First-principles data

1. carlfriesite (CaTe3O8): DFT-HSE06 computed lowest direct bandgap 3.77 eV
2. K2NaGaP2 (space group Ibam): DFT-HSE06 computed lowest direct bandgap 2.16 eV
3. RhPS (space group P2_13): DFT-HSE06 computed lowest direct bandgap 2.49 eV, computed band gap including spin-orbit coupling 2.23 eV
4. CsCrV2O7 (space group P2/c): DFT-HSE06 computed lowest direct bandgap 3.40 eV, ρ 4.49 g/cm³, energy above the lowest-energy combination of other phases 44 meV atom⁻¹